{"formula": "sinoite (Si2N2O)", "case": "substitutional Cd impurity at the Si site (Cd_Si), 1 in 16", "xc": "r2SCAN meta-GGA", "theoretical widest band gap in the vicinity of the Fermi level [eV]": 4.412, "theoretical gap between the highest occupied and lowest unoccupied levels [eV]": 0.165}
{"formula": "rhombohedral GeBi2Te4", "sg": "#166", "case": "substitutional Mg impurity at the Ge site (Mg_Ge), 1 in 4", "xc": "HSE06 hybrid DFT", "theoretical widest band gap in the vicinity of the Fermi level [eV]": 1.187, "theoretical gap between the highest occupied and lowest unoccupied levels [eV]": 1.187, "experiment": "undoped GeBi2Te4 (R-3m): band gap = 0.18 eV"}
{"formula": "orthorhombic ZnGa2SnN4", "sg": "#25", "case": "substitutional vanadium impurity at the Sn site, 1 in 4", "xc": "DFT-LDA", "theoretical widest band gap in the vicinity of the Fermi level [eV]": 0.492, "theoretical gap between the highest occupied and lowest unoccupied levels [eV]": 0.000}
{"formula": "monoclinic PbGe2F6", "sg": "#12", "case": "neutral missing F atom (v_F) (site 1 of 2), 36-atom cell", "xc": "DSH", "remark": "doubtful", "theoretical widest band gap in the vicinity of the Fermi level [eV]": 3.054}
{"formula": "Cd2SnBr6", "sg": "C2/m", "case": "neutral Br vacancy (next to 1 Cd and 2 Sn), 36-atom cell", "xc": "HSE06+D3(BJ)", "theoretical widest band gap in the vicinity of the Fermi level [eV]": 1.513, "theoretical gap between the highest occupied and lowest unoccupied levels [eV]": 0.834, "total spin magnetic moment of the cell [Bohr magnetons]": 1, "maximum local spin moment [Bohr magnetons]": 0.177}
{"formula": "cubic ordered Rb0.75K0.25H", "sg": "#221", "case": "substitutional F impurity at the H site (F_H) (next to 2 K and 4 Rb), 1 in 16", "xc": "r2SCAN-L", "theoretical widest band gap in the vicinity of the Fermi level [eV]": 3.050, "theoretical gap between the highest occupied and lowest unoccupied levels [eV]": 3.050}
{"formula": "orthorhombic ordered PbS0.75Se0.25", "sg": "#25", "case": "neutral Se antisite on the S site (Se_S) (site 1 of 2), 32-atom cell", "xc": "HSE06 hybrid DFT", "theoretical widest band gap in the vicinity of the Fermi level [eV]": 0.873, "theoretical gap between the highest occupied and lowest unoccupied levels [eV]": 0.873}
{"formula": "titanite-type CaGe2O5", "sg": "C2/c", "case": "Ba substituting for Ca, 1 in 4", "xc": "HSE06 hybrid DFT", "theoretical widest band gap in the vicinity of the Fermi level [eV]": 4.340, "theoretical gap between the highest occupied and lowest unoccupied levels [eV]": 4.340}